DFT results

formula; case; theory; remark; nuclear quadrupole coupling constant C_Q of ¹⁷O [MHz]
amorphous InGaZnO4 (cooled at 270 K/ps); "O atom (bonded to 2 In and 2 Zn; 2.89 Å from the defect) at an O vacancy holding two H (charge +2; as one H on metal and a hydroxyl; the missing O was bonded to 2 Ga and 1 Zn; nearest metals Ga at 1.8 Å, Zn at 1.9 Å, Ga at 2.4 Å, In at 2.8 Å and Zn at 3.6 Å)"; HSE06 on r²SCAN geometries; "such values missed their lab check; a learned potential made the glass; includes a lasting rearrangement of the glass"; 1.41